* activated complex through which WO2Cl2 and BBr3 exchange ligands in the gas phase to form WO2BrCl and BBr2Cl, step 2 of 2 on the singlet surface: ωB97X-D3(BJ) r(W–Cl) of the scissile bond 2.72 Å, W–Cl Mayer BO (bond cleaved in the reaction) 0.33, r(B–Br) of the scissile bond 2.36 Å, B–Br Mayer BO (bond cleaved in the reaction) 0.52, W-Br internuclear distance for the bond formed in going from reactants to products 2.50 Å, Mayer bond order (MBO) of the W–Br bond created during the reaction 0.78
* the gas-phase ligand exchange WH3(O)Cl + SiH4 → WH4(O) + SiH3Cl: ωB97X-D3(BJ) internuclear separation of the reacting W–Cl bond in the first reactant 2.27 Å, W–Cl Mayer bond order in the first reactant (reacting bond) 1.09, q(W) (Hirshfeld, reactant 1) 0.56 e, Si–H bond length (reacting bond, second reactant) 1.48 Å, Mayer bond order of the second reactant's reacting silicon–hydrogen bond 0.96, q_Hirshfeld(Si) in reactant 2 0.29 e
* intermediate in the gas-phase exchange of ligands between W(CH3)Cl4 and Al(CH3)3 to give W(CH3)2Cl3 and Al(CH3)2Cl, doublet, both the original and the newly formed bonds present: ωB97X-D3(BJ) r(W–Cl) of the scissile bond 2.70 Å, W–Cl Mayer BO (bond cleaved in the reaction) 0.38, r(Al–C) of the scissile bond 2.40 Å, Al–C Mayer BO (bond cleaved in the reaction) 0.28, W-C internuclear distance for the bond formed in going from reactants to products 2.15 Å, Mayer bond order (MBO) of the W–C bond created during the reaction 0.97